First-principles data

Rb5RhSeO2 (P4/mmm) was studied in BLYP, where its highest spin moment of any atom equals 1.282 μ_B.
Mn substituting for Cu in Ca2Pt3Cu (R-3m) (1 in 4) was studied in DFT-PBEsol, where its substitution energy E_sub equals 0.1 eV.
Within r2SCAN+rVV10, TiMnS₄ (P2/m, No. 10) is found to have a volume of 19 Å³/atom.
Within SG4, a (001) slab of Rb₂CdO₂ (Pbcn, No. 60) (9.4 Å slab) (remark: doubtful: it includes the strain energy of another functional's geometry) is found to have a surface energy γ of 0.3 J/m2.
As_P× in Ga₄NPAs₂ (P4̄m2, No. 115) (32 atoms per supercell) was studied in GW (G₀W₀@r2SCAN), where its computed widest band gap in the vicinity of the Fermi level equals 0.543 eV and its computed gap between the highest occupied and lowest unoccupied levels equals 0.543 eV.
Se_P in a sheet of LiAlP₂S₆ (1 out of 8) was studied in optB88-vdW (remark: doubtful), where its ionization potential equals 5.4 eV.
Mg₂Zn₅O₇ (R3̄m, No. 166) was studied in DFT-PBEsol, where its computed widest band gap in the vicinity of the Fermi level equals 1.603 eV and its computed gap between the highest occupied and lowest unoccupied levels equals 1.603 eV.
Within DFT-HSE06, YTl₂GaI₆ (R3, No. 146) is found to have a computed widest band gap in the vicinity of the Fermi level of 3.315 eV and a computed gap between the highest occupied and lowest unoccupied levels of 3.315 eV.
A (112̄0) slab of Ti₃MoC₃N (R3m, No. 160) (7.6 Å slab) was studied in DFT-r2SCAN, where its mean distance to the closest neighbouring atom equals 2.046 Å, its slab thickness d between the centres of the outermost atoms equals 6.203 Å and its min. internuclear distance equals 1.973 Å.
Within DFT-HSE06, a neutral Se vacancy in Tl5Se2I (I4/mcm) (32-atom cell) is found to have a computed widest band gap in the vicinity of the Fermi level of 0.756 eV and a computed gap between the highest occupied and lowest unoccupied levels of 0.212 eV.
Mn₂CrGeS₆ (R3, No. 146) was studied in PBEsol+DMFT, where its long-time d-shell moment in the paramagnet (maximum over sites) equals 3.807 μ_B and its largest instantaneous d-electron local moment equals 3.954 μ_B.
Within SG4, a (001) slab of CsHg₂GaSe₄ (I222, No. 23) (13.7 Å slab) is found to have an electron affinity (EA) of 3.8 eV.
A neutral Te vacancy in ZrNbSe2Te2 (P2/m) (24-atom cell, from the pure elements) was studied in DFT (LDA) (remark: doubtful: it includes the strain energy of another functional's geometry), where its defect formation energy equals 2.2 eV.
Within PET-MAD-S 1.6+D3(BJ) (machine-learned potential), Sn2GeSSe5 (Cm) is found to have a volume of 25 Å³/atom.
MnPt₁₄Pd (P4/mmm, No. 123) was studied in DFT-HSE06, where its electronic density of states near the Fermi level (within about 0.4 eV) equals 0.684 states/eV per atom, its DOS spin polarization near E_F equals -29.36 % and its highest spin moment of any atom equals 4.307 μ_B.
Within SOGGA, La₃Zn₈GaIn₃ (P1̄, No. 2) (middle dopant pair) (remark: doubtful: it includes the strain energy of another functional's geometry) is found to have a pair interaction energy E_int (negative values indicate attraction) of 0.033 eV.
V_F× in RbCl₂F (P4/mmm, No. 123) (32 atoms per supercell) was studied in DFT-HSE06, where its greatest distance moved by any host atom equals 0.728 Å.
Within HISS, Mo_Cu× in MoCuAl₂ (P4/mmm, No. 123) (32 atoms per supercell) (remark: doubtful) is found to have a total spin magnetic moment of the cell of 5.727 μ_B.
A (010) slab of Sc₃RhGaAl₂Sn₂ (Amm2, No. 38) (12.0 Å slab) was studied in DFT-PBEsol, where its electronic density of states near the Fermi level (within about 0.2 eV) equals 0.526 states/eV per atom.
Within DFT-PBEsol, the (010) surface of Bi2Se2Te (Immm) (8.7 Å film) is found to have an ionization potential of 5.2 eV.
Te_Se (site 1 of 2) in a sheet of In₂SSe₂ (1 out of 8) was studied in LAK, where its ionization potential equals 6.1 eV.
Within r2SCAN+D4, a neutral In-on-As antisite (site 7 of 7) in In2Al5As7 (Cm) (42-atom cell, from the pure elements) is found to have a defect formation energy of 3.6 eV.
The (100) surface of CaTiF6 (C2/m) (4.1 Å film) was studied in optB88-vdW, where its ionization potential equals 9.0 eV.
Within DFT-HSE06, Ca₂Ru₄B₂SnSi₃ (I4mm, No. 107) is found to have an enthalpy of formation of -0.6 eV/atom.